Calculated properties

SnSe2 (R-3m, no. 166) by r²SCAN+rVV10 => modulus of rigidity (G) 18 GPa, modulus of elasticity 46 GPa
InWO4 (C2/m) by r²SCAN+U => modulus of rigidity (G) 90 GPa, modulus of elasticity 237 GPa
Mo4N2H (R3m) by DFT (PBEsol) => modulus of rigidity (G) 140 GPa, modulus of elasticity 368 GPa
KOsCl6 (R-3) by r²SCAN+rVV10 => modulus of rigidity (G) 10 GPa, modulus of elasticity 25 GPa
Mg2InSbSe2 (Imm2, no. 44) by r2SCAN meta-GGA => modulus of rigidity (G) 18 GPa, modulus of elasticity 48 GPa
Li2Ni6RhH9 (P-31m, no. 162) by r2SCAN meta-GGA => modulus of rigidity (G) 66 GPa, modulus of elasticity 173 GPa
TiMoSi4 (P4/mmm, no. 123) by r2SCAN meta-GGA => modulus of rigidity (G) 139 GPa, modulus of elasticity 331 GPa
LaAgOS (P4/nmm, no. 129) by r2SCAN meta-GGA => modulus of rigidity (G) 38 GPa, modulus of elasticity 98 GPa
Cs2NiGaO4 (I-4, no. 82) by r²SCAN+U => modulus of rigidity (G) 29 GPa, modulus of elasticity 76 GPa
Sc2ZnB6 (Cmmm) by r2SCAN meta-GGA => modulus of rigidity (G) 152 GPa, modulus of elasticity 359 GPa
Mn4FeCoAs4 (I222) by r2SCAN meta-GGA => modulus of rigidity (G) 27 GPa, modulus of elasticity 68 GPa
TiNBr (P4/nmm) by r2SCAN meta-GGA => modulus of rigidity (G) 19 GPa, modulus of elasticity 47 GPa
SiB4O8 (I-42m) by r2SCAN meta-GGA => modulus of rigidity (G) 22 GPa, modulus of elasticity 57 GPa
ScNbN2 (P21/m, no. 11) by r2SCAN meta-GGA => modulus of rigidity (G) 146 GPa, modulus of elasticity 368 GPa
Sr6Ni5O15 (R-3, no. 148) by r²SCAN+U => modulus of rigidity (G) 55 GPa, modulus of elasticity 143 GPa
NbVTe2Cl6O2F8 (Pm) by r2SCAN meta-GGA => modulus of rigidity (G) 8 GPa, modulus of elasticity 22 GPa